First-principles data

compound, space group, case, functional, result, expt.
BaSrTi2O6, R3m, "Cl substituting for O (6-fold site), 8.33% Cl", GGA-PBE, lattice constant a 5.809 Å; lattice constant c 14.19 Å; mean distance from the doped site to its nearest neighbour 2.456 Å; change in volume per atom 5.223 %, -
AlGa7N2P6, R3m, "point defect Zn(Ga) (site 2 of 7), 4.76% Zn-doped", GGA-PBE, lattice constant a 3.713 Å; lattice constant c 73.65 Å; mean distance from the doped site to its nearest neighbour 2.032 Å; change in volume per atom -0.439 %, -
GeSi5N8, Pm, -, GGA-PBEsol, lattice constant a 7.676 Å; lattice constant b 2.938 Å; lattice constant c 7.703 Å, -
beta-carborundum, -, "point defect In(Si), 1 of 16 replaced", r²SCAN, lattice constant a 4.401 Å; mean distance from the doped site to its 4 nearest neighbours 2.140 Å; change in volume per atom 3.170 %, -
Al2B3GaN3P3, P31m, -, GGA-PBE, lattice constant a 5.515 Å; lattice constant c 5.357 Å; density 3.425 g/cm³; mean distance to the nearest neighbour 1.780 Å; shortest distance between two atoms 1.597 Å, -
CdTi2, I4/mmm, -, GGA-PBE, lattice constant a 2.865 Å; lattice constant c 13.49 Å; density 6.244 g/cm³; mean distance to the nearest neighbour 2.831 Å; shortest distance between two atoms 2.814 Å, "a = 2.865, c = 13.42 Å (MoSi2 type)"
Mn, Fm-3m, -, GGA-PBEsol, lattice constant a 3.461 Å; density 8.805 g/cm³; mean distance to the nearest neighbour 2.447 Å; shortest distance between two atoms 2.447 Å, "Mn (α, I-43m): density = 7.4 g/cm³ (298 K)"
GaInPSb, P3m1, "point defect As(P), at a (0001) biaxial strain of +2% (ordered structure's axes), site fraction 1/9", GGA-PBE, lattice constant a 4.359 Å; lattice constant c 7.122 Å; mean distance from the doped site to its 4 nearest neighbours 2.670 Å; change in volume per atom 0.244 %, -